compound  space group  system  functional  result
Ta2Rh2GaAl  P-6m2  -  DFT-PBEsol  density of electronic states g(E) within roughly 0.2 eV on either side of the Fermi level 0.515 states/eV per atom; G_VRH 61.42 GPa; E_Hill 168.0 GPa; elastic stiffness c11 350.7 GPa; elastic stiffness c12 169.0 GPa; elastic stiffness c13 127.2 GPa
rhombohedral Mg2AlBiO6  #146  +0.8% isotropic strain within the (0001) plane  hybrid DFT (HSE06)  calculated bandgap energy 3.2 eV
Mg8Si3GeO16  Pm  -  mTASK  strong optical absorption onset E_onset at 10 μm⁻¹ 7.689 eV; optical reflectivity at a wavelength of 589 nm 4.395 %; refractive index at 589 nm 1.530; 589 nm extinction coefficient 0.000; refractive index at 193 nm 1.649; 193 nm extinction coefficient 0.000
Al5PtCo2  I4/mmm  -  DFT (r2SCAN)  elastic stiffness c33 165.4 GPa; elastic stiffness c44 88.52 GPa; νH 0.328; polycrystalline longitudinal sound velocity 5.901 km s⁻¹; transverse wave speed cT in a polycrystalline solid 2.986 km s⁻¹; θD^el 423.1 K